PBE+D3 predicts that the (100) face of zinc tin trioxide (ZnSnO3) (C2/m) (19.0 Å film) has an ionization potential of 6.02 eV.

HSE06@PBE gives a two-dimensional (2D) nanosheet of InSbSTe2 (R3m) (3 layers) (remark: doubtful) an ionization potential of 5.59 eV.